## PH3 on the mixed aluminum/rhodium-terminated RhAl (110) surface
detailed balance with unit sticking on r2SCAN+rVV10//rev-vdW-DF2 results
remark: the same calculation in rev-vdW-DF2 missed its lab check on binding energies
common logarithm of the desorption rate coefficient k_des in s⁻¹ at 200 °C: -2.7
common logarithm of the desorption rate coefficient k_des in s⁻¹ at 300 °C: 0.4
common logarithm of the desorption rate coefficient k_des in s⁻¹ at 400 °C: 2.6

## AlClI2 on the mixed aluminum/iridium-terminated IrAl (110) surface
detailed balance with unit sticking on optB88-vdW//rev-vdW-DF2 results
remark: the same calculation in rev-vdW-DF2 missed its lab check on binding energies
common logarithm of the desorption rate coefficient k_des in s⁻¹ at 200 °C: -15.2
common logarithm of the desorption rate coefficient k_des in s⁻¹ at 300 °C: -9.6
common logarithm of the desorption rate coefficient k_des in s⁻¹ at 400 °C: -5.6

## CH3CH2CH2CH3(ads) on Pt(111)
detailed balance with unit sticking on rev-vdW-DF2 results
remark: this method missed its lab check on binding energies
common logarithm of the desorption rate coefficient k_des in s⁻¹ at 200 °C: 9.8
common logarithm of the desorption rate coefficient k_des in s⁻¹ at 300 °C: 10.8
common logarithm of the desorption rate coefficient k_des in s⁻¹ at 400 °C: 11.5

## RuO2 adsorbed on Ru(10-15)
detailed balance with unit sticking on r2SCAN+rVV10//rev-vdW-DF2 results
remark: the same calculation in rev-vdW-DF2 missed its lab check on binding energies
common logarithm of the desorption rate coefficient k_des in s⁻¹ at 200 °C: -56.9
common logarithm of the desorption rate coefficient k_des in s⁻¹ at 300 °C: -43.9
common logarithm of the desorption rate coefficient k_des in s⁻¹ at 400 °C: -34.8

## SiF2 on Si-terminated hexagonal MoSi2(10-11)
detailed balance with unit sticking on rev-vdW-DF2 results
remark: this method missed its lab check on binding energies
common logarithm of the desorption rate coefficient k_des in s⁻¹ at 200 °C: -4.9
common logarithm of the desorption rate coefficient k_des in s⁻¹ at 300 °C: -1.2
common logarithm of the desorption rate coefficient k_des in s⁻¹ at 400 °C: 1.4

## SiH2Cl2 adsorbed on Ni-terminated δ-Ni2Si(100) (axes b < a < c)
detailed balance with unit sticking on r2SCAN+rVV10//rev-vdW-DF2 results
remark: the same calculation in rev-vdW-DF2 missed its lab check on binding energies
common logarithm of the desorption rate coefficient k_des in s⁻¹ at 200 °C: -5.9
common logarithm of the desorption rate coefficient k_des in s⁻¹ at 300 °C: -2.0
common logarithm of the desorption rate coefficient k_des in s⁻¹ at 400 °C: 0.7

## cyclo-CH2CH2CH2CH2CHCH adsorbed on the N/Ti-terminated TiN(100) surface
detailed balance with unit sticking on rev-vdW-DF2 results
remark: this method missed its lab check on binding energies
common logarithm of the desorption rate coefficient k_des in s⁻¹ at 200 °C: 9.9
common logarithm of the desorption rate coefficient k_des in s⁻¹ at 300 °C: 10.9
common logarithm of the desorption rate coefficient k_des in s⁻¹ at 400 °C: 11.7

## CH3CH2CH2CH3 adsorbed on Si-terminated NbSi2(10-12)
detailed balance with unit sticking on optB88-vdW//rev-vdW-DF2 results
remark: the same calculation in rev-vdW-DF2 missed its lab check on binding energies
common logarithm of the desorption rate coefficient k_des in s⁻¹ at 200 °C: 10.6
common logarithm of the desorption rate coefficient k_des in s⁻¹ at 300 °C: 11.3
common logarithm of the desorption rate coefficient k_des in s⁻¹ at 400 °C: 11.8

## adsorbed atomic F on Si-terminated Mo3Si(110)
detailed balance with unit sticking on r2SCAN+rVV10//rev-vdW-DF2 results
remark: the same calculation in rev-vdW-DF2 missed its lab check on binding energies
common logarithm of the desorption rate coefficient k_des in s⁻¹ at 200 °C: -37.4
common logarithm of the desorption rate coefficient k_des in s⁻¹ at 300 °C: -28.4
common logarithm of the desorption rate coefficient k_des in s⁻¹ at 400 °C: -22.0

## Rh(hfac)(CO)2 adsorbed on Rh(211), hfac: hexafluoroacetylacetonate
detailed balance with unit sticking on rev-vdW-DF2 results
remark: this method missed its lab check on binding energies
common logarithm of the desorption rate coefficient k_des in s⁻¹ at 200 °C: -23.6
common logarithm of the desorption rate coefficient k_des in s⁻¹ at 300 °C: -16.4
common logarithm of the desorption rate coefficient k_des in s⁻¹ at 400 °C: -11.3

## SiF3N(CH3)2 on Si-terminated MnP-type RhSi(011), axes b < a < c
detailed balance with unit sticking on r2SCAN+rVV10//rev-vdW-DF2 results
remark: the same calculation in rev-vdW-DF2 missed its lab check on binding energies
common logarithm of the desorption rate coefficient k_des in s⁻¹ at 200 °C: 7.3
common logarithm of the desorption rate coefficient k_des in s⁻¹ at 300 °C: 9.1
common logarithm of the desorption rate coefficient k_des in s⁻¹ at 400 °C: 10.4

## CH2CHCHCH2(ads) on Ir(211)
detailed balance with unit sticking on r2SCAN+rVV10//rev-vdW-DF2 results
remark: the same calculation in rev-vdW-DF2 missed its lab check on binding energies
common logarithm of the desorption rate coefficient k_des in s⁻¹ at 200 °C: -21.8
common logarithm of the desorption rate coefficient k_des in s⁻¹ at 300 °C: -14.9
common logarithm of the desorption rate coefficient k_des in s⁻¹ at 400 °C: -10.0

## NiI2 adspecies on the Si termination of NiSi2(111)
detailed balance with unit sticking on r2SCAN+rVV10//rev-vdW-DF2 results
remark: the same calculation in rev-vdW-DF2 missed its lab check on binding energies
common logarithm of the desorption rate coefficient k_des in s⁻¹ at 200 °C: -17.1
common logarithm of the desorption rate coefficient k_des in s⁻¹ at 300 °C: -11.2
common logarithm of the desorption rate coefficient k_des in s⁻¹ at 400 °C: -7.0

## MoO3(ads) on Mo(111)
detailed balance with unit sticking on r2SCAN+rVV10//rev-vdW-DF2 results
remark: the same calculation in rev-vdW-DF2 missed its lab check on binding energies
common logarithm of the desorption rate coefficient k_des in s⁻¹ at 200 °C: -70.0
common logarithm of the desorption rate coefficient k_des in s⁻¹ at 300 °C: -54.6
common logarithm of the desorption rate coefficient k_des in s⁻¹ at 400 °C: -43.8

## Al(N(CH3)2)2Cp adsorbed on Al/Ni-terminated NiAl(110)
detailed balance with unit sticking on optB88-vdW//rev-vdW-DF2 results
remark: the same calculation in rev-vdW-DF2 missed its lab check on binding energies
common logarithm of the desorption rate coefficient k_des in s⁻¹ at 200 °C: -5.9
common logarithm of the desorption rate coefficient k_des in s⁻¹ at 300 °C: -1.3
common logarithm of the desorption rate coefficient k_des in s⁻¹ at 400 °C: 2.0

## SiH3N(CH3)2 adspecies on the Si termination of CoSi2(111)
detailed balance with unit sticking on optB88-vdW//rev-vdW-DF2 results
remark: the same calculation in rev-vdW-DF2 missed its lab check on binding energies
common logarithm of the desorption rate coefficient k_des in s⁻¹ at 200 °C: 8.0
common logarithm of the desorption rate coefficient k_des in s⁻¹ at 300 °C: 9.7
common logarithm of the desorption rate coefficient k_des in s⁻¹ at 400 °C: 10.9

## SiH2Cl2 adspecies on the Si termination of Mo5Si3(110)
detailed balance with unit sticking on optB88-vdW//rev-vdW-DF2 results
remark: the same calculation in rev-vdW-DF2 missed its lab check on binding energies
common logarithm of the desorption rate coefficient k_des in s⁻¹ at 200 °C: 3.4
common logarithm of the desorption rate coefficient k_des in s⁻¹ at 300 °C: 5.7
common logarithm of the desorption rate coefficient k_des in s⁻¹ at 400 °C: 7.2

## AlI adsorbed on Al-terminated θ-CuAl2(001)
detailed balance with unit sticking on optB88-vdW//rev-vdW-DF2 results
remark: the same calculation in rev-vdW-DF2 missed its lab check on binding energies
common logarithm of the desorption rate coefficient k_des in s⁻¹ at 200 °C: -3.1
common logarithm of the desorption rate coefficient k_des in s⁻¹ at 300 °C: 0.2
common logarithm of the desorption rate coefficient k_des in s⁻¹ at 400 °C: 2.5

## CO2(ads) on W(110)
detailed balance with unit sticking on optB88-vdW//rev-vdW-DF2 results
remark: the same calculation in rev-vdW-DF2 missed its lab check on binding energies
common logarithm of the desorption rate coefficient k_des in s⁻¹ at 200 °C: -0.2
common logarithm of the desorption rate coefficient k_des in s⁻¹ at 300 °C: 2.7
common logarithm of the desorption rate coefficient k_des in s⁻¹ at 400 °C: 4.7

## CH3Cl adspecies on the Al termination of RuAl(100)
detailed balance with unit sticking on r2SCAN+rVV10//rev-vdW-DF2 results
remark: the same calculation in rev-vdW-DF2 missed its lab check on binding energies
common logarithm of the desorption rate coefficient k_des in s⁻¹ at 200 °C: 10.8
common logarithm of the desorption rate coefficient k_des in s⁻¹ at 300 °C: 11.3
common logarithm of the desorption rate coefficient k_des in s⁻¹ at 400 °C: 11.7

## Al(CH3)ClF adspecies on the Al termination of Al3Ta(110)
detailed balance with unit sticking on r2SCAN+rVV10//rev-vdW-DF2 results
remark: the same calculation in rev-vdW-DF2 missed its lab check on binding energies
common logarithm of the desorption rate coefficient k_des in s⁻¹ at 200 °C: -5.9
common logarithm of the desorption rate coefficient k_des in s⁻¹ at 300 °C: -1.9
common logarithm of the desorption rate coefficient k_des in s⁻¹ at 400 °C: 0.9

## SiI2* on mixed Ru/Si-terminated RuSi(110) (CsCl structure)
detailed balance with unit sticking on optB88-vdW//rev-vdW-DF2 results
remark: the same calculation in rev-vdW-DF2 missed its lab check on binding energies; some starts fell apart, so it may be short-lived
common logarithm of the desorption rate coefficient k_des in s⁻¹ at 200 °C: -10.3
common logarithm of the desorption rate coefficient k_des in s⁻¹ at 300 °C: -5.6
common logarithm of the desorption rate coefficient k_des in s⁻¹ at 400 °C: -2.3

## CH3Cl adspecies on the Al termination of Al3Ti(110)
detailed balance with unit sticking on r2SCAN+rVV10//rev-vdW-DF2 results
remark: the same calculation in rev-vdW-DF2 missed its lab check on binding energies
common logarithm of the desorption rate coefficient k_des in s⁻¹ at 200 °C: 11.5
common logarithm of the desorption rate coefficient k_des in s⁻¹ at 300 °C: 11.9
common logarithm of the desorption rate coefficient k_des in s⁻¹ at 400 °C: 12.2

## CH3Cl adsorbed on Si-terminated ZrSi2(021) (axes c < a < b)
detailed balance with unit sticking on optB88-vdW//rev-vdW-DF2 results
remark: the same calculation in rev-vdW-DF2 missed its lab check on binding energies
common logarithm of the desorption rate coefficient k_des in s⁻¹ at 200 °C: 10.7
common logarithm of the desorption rate coefficient k_des in s⁻¹ at 300 °C: 11.4
common logarithm of the desorption rate coefficient k_des in s⁻¹ at 400 °C: 11.9

## SiHBr3 adsorbed on Si-terminated TiSi(210) (axes b < c < a)
detailed balance with unit sticking on rev-vdW-DF2 results
remark: this method missed its lab check on binding energies; some starts fell apart, so it may be short-lived
common logarithm of the desorption rate coefficient k_des in s⁻¹ at 200 °C: -1.8
common logarithm of the desorption rate coefficient k_des in s⁻¹ at 300 °C: 1.4
common logarithm of the desorption rate coefficient k_des in s⁻¹ at 400 °C: 3.6

## SiCl3F on the mixed nickel/silicon-terminated NiSi (111) surface
detailed balance with unit sticking on r2SCAN+rVV10//rev-vdW-DF2 results
remark: the same calculation in rev-vdW-DF2 missed its lab check on binding energies
common logarithm of the desorption rate coefficient k_des in s⁻¹ at 200 °C: 12.3
common logarithm of the desorption rate coefficient k_des in s⁻¹ at 300 °C: 12.8
common logarithm of the desorption rate coefficient k_des in s⁻¹ at 400 °C: 13.2

## Al(CH3)2Br adsorbed on Al-terminated γ-TiAl(110)
detailed balance with unit sticking on r2SCAN+rVV10//rev-vdW-DF2 results
remark: the same calculation in rev-vdW-DF2 missed its lab check on binding energies; the slab's lower magnetic state isn't used
common logarithm of the desorption rate coefficient k_des in s⁻¹ at 200 °C: 2.4
common logarithm of the desorption rate coefficient k_des in s⁻¹ at 300 °C: 5.1
common logarithm of the desorption rate coefficient k_des in s⁻¹ at 400 °C: 6.9

## adsorbed HCHO on Sc–Si-terminated ScSi(010) (lattice constants ordered c < a < b)
detailed balance with unit sticking on optB88-vdW//rev-vdW-DF2 results
remark: the same calculation in rev-vdW-DF2 missed its lab check on binding energies
common logarithm of the desorption rate coefficient k_des in s⁻¹ at 200 °C: -6.4
common logarithm of the desorption rate coefficient k_des in s⁻¹ at 300 °C: -2.4
common logarithm of the desorption rate coefficient k_des in s⁻¹ at 400 °C: 0.4

## SiH2I2 adsorbed on Co/Si-terminated CoSi(100)
detailed balance with unit sticking on rev-vdW-DF2 results
remark: this method missed its lab check on binding energies; an adsorbate has partly split; some starts fell apart, so it may be short-lived
common logarithm of the desorption rate coefficient k_des in s⁻¹ at 200 °C: -9.2
common logarithm of the desorption rate coefficient k_des in s⁻¹ at 300 °C: -4.6
common logarithm of the desorption rate coefficient k_des in s⁻¹ at 400 °C: -1.5

## CH3CCH on the mixed hafnium/nitrogen-terminated HfN (100) surface
detailed balance with unit sticking on RPBE//rev-vdW-DF2 results
remark: the same calculation in rev-vdW-DF2 missed its lab check on binding energies; the program warned about an electronic state
common logarithm of the desorption rate coefficient k_des in s⁻¹ at 200 °C: 4.4
common logarithm of the desorption rate coefficient k_des in s⁻¹ at 300 °C: 6.5
common logarithm of the desorption rate coefficient k_des in s⁻¹ at 400 °C: 8.0

## CH3CN adsorbed on Ni(111)
detailed balance with unit sticking on RPBE//rev-vdW-DF2 results
remark: the same calculation in rev-vdW-DF2 missed its lab check on binding energies
common logarithm of the desorption rate coefficient k_des in s⁻¹ at 200 °C: 11.6
common logarithm of the desorption rate coefficient k_des in s⁻¹ at 300 °C: 12.5
common logarithm of the desorption rate coefficient k_des in s⁻¹ at 400 °C: 13.1

## Al(C2H5)3 adsorbed on Al/Sc-terminated Al3Sc(111)
detailed balance with unit sticking on optB88-vdW//rev-vdW-DF2 results
remark: the same calculation in rev-vdW-DF2 missed its lab check on binding energies
common logarithm of the desorption rate coefficient k_des in s⁻¹ at 200 °C: 2.8
common logarithm of the desorption rate coefficient k_des in s⁻¹ at 300 °C: 5.5
common logarithm of the desorption rate coefficient k_des in s⁻¹ at 400 °C: 7.3